{"compound": "MgY2F8", "space_group": "No. 12", "method": "DFT (LDA)", "ΔH_f [eV atom⁻¹]": -4.20}
{"compound": "SnSi2", "space_group": "I41/amd", "method": "WC", "remark": "doubtful: it includes the strain energy of another functional's geometry", "ΔH_f [eV atom⁻¹]": 0.13}
{"compound": "ScMgAl", "space_group": "No. 74", "method": "OFR2", "ΔH_f [eV atom⁻¹]": -0.23}
{"compound": "Fe2Co3Ni", "space_group": "C2/m", "method": "SOGGA11", "ΔH_f [eV atom⁻¹]": 0.00}
{"compound": "Y3ScC2Te2", "space_group": "No. 156", "method": "DFT-HSE06", "remark": "doubtful: it includes the strain energy of another functional's geometry", "ΔH_f [eV atom⁻¹]": -1.06}
{"compound": "Rh2ZnAl", "space_group": "No. 123", "method": "BEEF-vdW", "ΔH_f [eV atom⁻¹]": -0.80}
{"compound": "CuAgIn", "space_group": "No. 9", "method": "r2SCAN+rVV10", "ΔH_f [eV atom⁻¹]": 0.01}
{"compound": "Hf4Se4Te3S", "space_group": "P3m1", "method": "rVV10", "ΔH_f [eV atom⁻¹]": -1.12}
{"compound": "Cs4RbCuO2Se", "space_group": "P4/mmm", "method": "MACE-MPA-0 (machine-learned potential)", "ΔH_f [eV atom⁻¹]": -1.08}
{"compound": "Hf2TiGeO8", "space_group": "C222", "method": "r2SCAN+D3(BJ)", "remark": "doubtful: it includes the strain energy of another functional's geometry", "ΔH_f [eV atom⁻¹]": -3.13}
{"compound": "Bi2ScAlO6", "space_group": "R3", "method": "TM", "ΔH_f [eV atom⁻¹]": -2.37}
{"compound": "Sc4Zn3AgSn4", "space_group": "No. 44", "method": "DFT-r2SCAN", "ΔH_f [eV atom⁻¹]": -0.47}
{"compound": "Ba3In2As2P2", "space_group": "No. 5", "method": "DFT (LDA)", "remark": "doubtful: it includes the strain energy of another functional's geometry", "ΔH_f [eV atom⁻¹]": -0.83}
{"compound": "Ga5N4", "space_group": "No. 166", "method": "HSE06+D3(BJ)", "ΔH_f [eV atom⁻¹]": -0.13}
{"compound": "PbWF6", "space_group": "No. 149", "method": "DFT-PBEsol", "ΔH_f [eV atom⁻¹]": -2.25}
{"compound": "Sr2PbSe3", "space_group": "No. 164", "method": "DFT-r2SCAN", "ΔH_f [eV atom⁻¹]": -1.80}
{"compound": "MgSc2ZrN4", "space_group": "No. 121", "method": "r2SCAN+D3(BJ)-ATM", "ΔH_f [eV atom⁻¹]": -1.68}
{"compound": "Mn2NiSi", "space_group": "No. 123", "method": "PET-OMat-S (machine-learned potential)", "ΔH_f [eV atom⁻¹]": -0.31}
{"compound": "Cu2SbTe", "space_group": "No. 187", "method": "mBEEF", "ΔH_f [eV atom⁻¹]": -0.03}
{"compound": "BeCu2SnTe4", "space_group": "I-4", "method": "DFT-HSE06", "ΔH_f [eV atom⁻¹]": -0.32}
{"compound": "Ti3Se", "space_group": "R-3c", "method": "optB88-vdW", "remark": "doubtful: it includes the strain energy of another functional's geometry", "ΔH_f [eV atom⁻¹]": -0.22}
{"compound": "ZrRhCuSi2", "space_group": "No. 119", "method": "DFT (LDA)", "remark": "doubtful: it includes the strain energy of another functional's geometry", "ΔH_f [eV atom⁻¹]": -0.80}
{"compound": "Ba3BPO3", "space_group": "P63/mmc", "method": "r2SCAN+D3(BJ)", "ΔH_f [eV atom⁻¹]": -2.53}
{"compound": "Ag2CuSi", "space_group": "No. 123", "method": "PBEsol+SOC", "remark": "doubtful: it includes the strain energy of another functional's geometry", "ΔH_f [eV atom⁻¹]": 0.18}